DFT results

Ag$_{3}$SiTe$_{4}$ (I$\bar{4}$2m, tetragonal); DFT (PBEsol); density: 6.078 g/cm³; mean distance to the nearest neighbour: 2.611 Å; lattice constant a: 6.162 Å; lattice constant c: 12.40 Å; mean distance from the Ag site to its 4 nearest neighbours: 2.720 Å
VW2AlC2 (P63/mmc); DFT (r2SCAN); density: 11.01 g/cm³; mean distance to the nearest neighbour: 2.217 Å; lattice constant a: 2.960 Å; lattice constant c: 18.67 Å; mean distance from the V site to its 6 nearest neighbours: 2.097 Å
LiCu$_{2}$TaSeS$_{3}$ (C2, monoclinic); hybrid DFT (HSE06); density: 4.229 g/cm³; mean distance to the nearest neighbour: 2.347 Å; lattice constant a: 11.21 Å; lattice constant b: 11.21 Å; lattice constant c: 8.216 Å; β of the conventional cell: 131.7 °
AgAlS$_{2}$ (Amm2, orthorhombic); DFT (r2SCAN); density: 3.908 g/cm³; mean distance to the nearest neighbour: 2.302 Å; lattice constant a: 8.038 Å; lattice constant b: 7.649 Å; lattice constant c: 11.00 Å; mean distance from the S site to its 4 nearest neighbours: 2.434 Å [experiment: AgAlS2 (chalcopyrite, I-42d): density = 3.94 g/cm³]